Simulation summary

DD-RSH-CAM with spin-orbit coupling gives La$_{4}$Ra$_{3}$O$_{9}$ (Cc) a calculated excess of the least direct gap over the band gap by DD-RSH-CAM of 0.03 eV.